Crystal	Case	Functional	Remark	Result
non-crystalline Ga-Zn oxide of metal composition Ga:Zn = 5:1	O atom (bonded to 2 Ga and 1 Zn; 2.93 Å from the defect) at interstitial H (charge -1; as H on metal; nearest metals Zn at 1.7 Å, Ga at 1.7 Å, Zn at 2.5 Å, Ga at 2.9 Å and Ga at 3.1 Å)	HSE06 on r2SCAN geometries	such values missed their lab check; a learned potential made the glass; usually not the lowest form at this charge	¹⁷O quadrupolar coupling constant C_Q 5.41 MHz
non-crystalline In-Ga oxide of metal composition In:Ga = 2:1	O atom (bonded to 2 In and 1 Ga; 3.75 Å from the defect) at interstitial H (charge +1; as a hydroxyl; nearest metals Ga at 2.4 Å, In at 2.6 Å, Ga at 2.7 Å, In at 2.7 Å and Ga at 2.8 Å)	DFT (r2SCAN)	such values missed their lab check; a learned potential made the glass	¹⁷O quadrupolar coupling constant C_Q 4.73 MHz; EFG asymmetry parameter η 0.25
amorphous In-Ga-Zn oxide (In:Ga:Zn = 2:3:1)	O atom (bonded to 1 In and 2 Ga; 2.72 Å from the defect) at an O vacancy with one H 2.0 Å away (charge -1; as H on metal; the missing O was bonded to 1 In and 2 Ga; the metals nearest to the vacant site are In at 1.5 Å, Ga at 2.0 Å, Ga at 2.6 Å, Zn at 3.3 Å and Ga at 3.4 Å)	LAK on r2SCAN geometries	such values missed their lab check; a learned potential made the glass; it may ionize in a larger cell; metals trap two of the electrons, and in HSE06 such forms are almost never as stable as charge +1	¹⁷O quadrupolar coupling constant C_Q 4.57 MHz
non-crystalline In-Zn oxide of metal composition In:Zn = 1:5	O atom (bonded to 4 Zn at 1.93 to 2.04 Å), pristine, quenched model 5	r2SCAN with semicore states	such values missed their lab check; a learned potential made the glass; the sign means little, as η is near 1	¹⁷O quadrupolar coupling constant C_Q -2.55 MHz
a-In–Ga–Zn–O with cation ratio In:Ga:Zn = 4:1:1	O atom (bonded to 2 In and 1 Ga; to 3 In and 1 Ga without the defect; 2.62 Å from the defect) at two interstitial H from a split H2 (charge 0; as one H on metal and a hydroxyl; the metals nearest to either H are In at 1.8 Å, In at 2.6 Å, In at 2.6 Å, In at 2.6 Å and In at 2.7 Å)	HSE06 on r2SCAN geometries	such values missed their lab check; a learned potential made the glass	¹⁷O quadrupolar coupling constant C_Q 4.03 MHz
amorphous In-Ga oxide (In:Ga = 1:2)	O atom (bonded to 3 Ga at 1.81 to 1.99 Å), defect-free, quenched sample 6	LAK on r2SCAN geometries	such values missed their lab check; a learned potential made the glass	¹⁷O quadrupolar coupling constant C_Q 2.92 MHz
non-crystalline In-Ga oxide of metal composition In:Ga = 3:1	O atom (bonded to 3 In and 1 Ga at 1.86 to 2.50 Å), pristine, quenched model 7	LAK on r2SCAN geometries	such values missed their lab check; a learned potential made the glass; the sign means little, as η is near 1	¹⁷O quadrupolar coupling constant C_Q -2.97 MHz
a-In–Ga–Zn–O with cation ratio In:Ga:Zn = 3:2:1	O atom (bonded to 2 In, 1 Ga and 1 Zn; 3.24 Å from the defect) at interstitial H (charge -1; as H on metal; nearest metals In at 1.8 Å, In at 1.9 Å, Ga at 2.9 Å, Ga at 3.0 Å and Ga at 3.1 Å)	HSE06 on r2SCAN geometries	such values missed their lab check; a learned potential made the glass; usually not the lowest form at this charge; includes a lasting rearrangement of the glass	¹⁷O quadrupolar coupling constant C_Q 1.25 MHz
a-In–Ga–Zn–O with cation ratio In:Ga:Zn = 1:2:1	O atom (bonded to 2 In, 1 Ga and 1 Zn; 2.90 Å from the defect) at an O vacancy (charge 0; the missing O was bonded to 1 In and 2 Zn; nearest metals Zn at 1.6 Å, In at 1.6 Å, Zn at 1.9 Å, Ga at 3.4 Å and Ga at 3.6 Å)	DFT (r2SCAN)	such values missed their lab check; a learned potential made the glass; the sign means little, as η is near 1	¹⁷O quadrupolar coupling constant C_Q 1.86 MHz; EFG asymmetry parameter η 0.98
amorphous Ga-Zn oxide (Ga:Zn = 1:5)	O atom (bonded to 3 Zn; 3.91 Å from the defect) at an O vacancy holding one H (charge +1; as H on metal; the missing O was bonded to 1 Ga and 2 Zn; nearest metals Ga at 1.8 Å, Zn at 1.9 Å, Zn at 2.4 Å, Zn at 3.3 Å and Zn at 3.6 Å)	LAK on r2SCAN geometries	such values missed their lab check; a learned potential made the glass	¹⁷O quadrupolar coupling constant C_Q 4.27 MHz
a-In–Ga–Zn–O with cation ratio In:Ga:Zn = 1:4:1	O atom (bonded to 1 In and 3 Ga; 3.05 Å from the defect) at interstitial H (charge -1; as a hydroxyl; nearest metals Ga at 2.4 Å, Ga at 2.6 Å, Zn at 2.7 Å, Ga at 2.8 Å and In at 3.0 Å)	LAK on r2SCAN geometries	such values missed their lab check; a learned potential made the glass; it may ionize in a larger cell; metals trap two of the electrons, and in HSE06 such forms are almost never as stable as charge +1	¹⁷O quadrupolar coupling constant C_Q 2.75 MHz
non-crystalline Ga-Zn oxide of metal composition Ga:Zn = 1:2	O atom (bonded to 1 Ga and 2 Zn; to 1 Ga and 3 Zn without the defect; 2.79 Å from the defect) at an O vacancy with one H 3.9 Å away (charge -1; as H on metal; the missing O was bonded to 4 Zn; the metals nearest to the vacant site are Zn at 1.6 Å, Zn at 1.8 Å, Zn at 1.9 Å, Zn at 2.1 Å and Zn at 2.9 Å)	HSE06 on r2SCAN geometries	such values missed their lab check; a learned potential made the glass; it may ionize in a larger cell; metals trap two of the electrons, and in HSE06 such forms are almost never as stable as charge +1	¹⁷O quadrupolar coupling constant C_Q 4.44 MHz
a-In–Ga–Zn–O with cation ratio In:Ga:Zn = 3:1:1	O atom (bonded to 1 In, 2 Ga and 1 Zn at 1.86 to 2.50 Å), pristine, quenched model 8	LAK on r2SCAN geometries	such values missed their lab check; a learned potential made the glass	¹⁷O quadrupolar coupling constant C_Q 2.67 MHz
non-crystalline In-Zn oxide of metal composition In:Zn = 1:3	O atom (bonded to 4 Zn; to 3 Zn without the defect; 3.65 Å from the defect) at interstitial H (charge +1; as a hydroxyl; nearest metals Zn at 2.3 Å, Zn at 2.5 Å, In at 2.8 Å, In at 2.8 Å and In at 3.0 Å)	DFT (r2SCAN)	such values missed their lab check; a learned potential made the glass; includes a lasting rearrangement of the glass	¹⁷O quadrupolar coupling constant C_Q 2.32 MHz; EFG asymmetry parameter η 0.27
amorphous InGaZnO4 of low density (5.53 g/cm³)	O atom (bonded to 2 In and 1 Zn; 3.71 Å from the defect) at interstitial H (charge +1; as a hydroxyl; nearest metals In at 2.7 Å, In at 2.8 Å, In at 3.0 Å, Ga at 3.2 Å and Ga at 3.3 Å)	DFT (r2SCAN)	such values missed their lab check; a learned potential made the glass; includes a lasting rearrangement of the glass	¹⁷O quadrupolar coupling constant C_Q 5.42 MHz; EFG asymmetry parameter η 0.18
glassy Ga2O3	O atom (bonded to 3 Ga; 3.00 Å from the defect) at interstitial H (charge -1; as a hydroxyl; nearest metals Ga at 2.4 Å, Ga at 2.4 Å, Ga at 2.9 Å, Ga at 3.3 Å and Ga at 3.4 Å)	LAK on r2SCAN geometries	such values missed their lab check; a learned potential made the glass; metals trap two of the electrons; includes a lasting rearrangement of the glass	¹⁷O quadrupolar coupling constant C_Q 3.98 MHz
non-crystalline In-Ga oxide of metal composition In:Ga = 1:1	O atom (bonded to 1 In and 2 Ga; 3.11 Å from the defect) at an O vacancy holding one H (charge +1; as H on metal; the missing O was bonded to 1 In and 2 Ga; nearest metals Ga at 1.9 Å, In at 2.2 Å, Ga at 2.4 Å, Ga at 2.9 Å and Ga at 3.5 Å)	LAK on r2SCAN geometries	such values missed their lab check; a learned potential made the glass	¹⁷O quadrupolar coupling constant C_Q 3.95 MHz
non-crystalline In-Ga oxide of metal composition In:Ga = 1:5	O atom (bonded to 1 In and 2 Ga; 3.79 Å from the defect) at an O vacancy holding two H (charge +2; as one H on metal and a hydroxyl; the missing O was bonded to 1 In and 2 Ga; nearest metals Ga at 1.8 Å, Ga at 1.9 Å, In at 2.5 Å, Ga at 3.2 Å and Ga at 3.6 Å)	DFT (r2SCAN)	such values missed their lab check; a learned potential made the glass	¹⁷O quadrupolar coupling constant C_Q 4.97 MHz; EFG asymmetry parameter η 0.71
a-In–Ga–Zn–O with cation ratio In:Ga:Zn = 2:1:3	O atom (bonded to 1 In and 4 Zn; 3.57 Å from the defect) at interstitial H (charge -1; as H on metal; nearest metals Zn at 1.7 Å, In at 1.8 Å, Zn at 2.7 Å, Zn at 2.8 Å and Zn at 3.0 Å)	HSE06 on r2SCAN geometries	such values missed their lab check; a learned potential made the glass; usually not the lowest form at this charge; includes a lasting rearrangement of the glass	¹⁷O quadrupolar coupling constant C_Q -1.79 MHz
non-crystalline Ga-Zn oxide of metal composition Ga:Zn = 1:1	O atom (bonded to 1 Ga and 3 Zn; 2.69 Å from the defect) at interstitial H (charge +1; as a hydroxyl; nearest metals Ga at 2.4 Å, Ga at 2.4 Å, Zn at 2.5 Å, Zn at 2.6 Å and Zn at 2.9 Å)	DFT (r2SCAN)	such values missed their lab check; a learned potential made the glass	¹⁷O quadrupolar coupling constant C_Q 3.46 MHz; EFG asymmetry parameter η 0.23
non-crystalline In-Zn oxide of metal composition In:Zn = 5:1	O atom (neighbours In at 2.15 Å (which has 5 O), In at 2.19 Å (6 O), In at 2.19 Å (6 O), In at 2.38 Å (6 O); 3.39 Å from the defect) at an O vacancy holding one H (charge +1; as H on metal; the missing O was bonded to 2 In and 1 Zn; nearest metals Zn at 1.9 Å, In at 2.2 Å, In at 2.6 Å, Zn at 2.7 Å and In at 3.3 Å)	HSE06 on r2SCAN geometries	such values missed their lab check; a learned potential made the glass; includes a lasting rearrangement of the glass	¹⁷O quadrupolar coupling constant C_Q -1.91 MHz; EFG asymmetry parameter η 0.20
non-crystalline In-Zn oxide of metal composition In:Zn = 2:1	O atom (bonded to 3 In and 1 Zn at 2.11 to 2.39 Å), pristine, quenched model 7	LAK on r2SCAN geometries	such values missed their lab check; a learned potential made the glass	¹⁷O quadrupolar coupling constant C_Q 2.66 MHz
a-In–Ga–Zn–O with cation ratio In:Ga:Zn = 1:3:6	O atom (bonded to 3 In; to 3 In and 1 Zn without the defect; 3.19 Å from the defect) at interstitial H (charge +1; as a hydroxyl; nearest metals Zn at 2.3 Å, Zn at 2.4 Å, Zn at 2.5 Å, Zn at 2.6 Å and In at 2.8 Å)	HSE06 on r2SCAN geometries	such values missed their lab check; a learned potential made the glass; includes a lasting rearrangement of the glass	¹⁷O quadrupolar coupling constant C_Q 4.94 MHz
a-In–Ga–Zn–O with cation ratio In:Ga:Zn = 10:1:1	O atom (bonded to 2 In and 1 Zn at 1.86 to 2.13 Å), pristine, quenched model 7	r2SCAN with semicore states	such values missed their lab check; a learned potential made the glass	¹⁷O quadrupolar coupling constant C_Q 3.43 MHz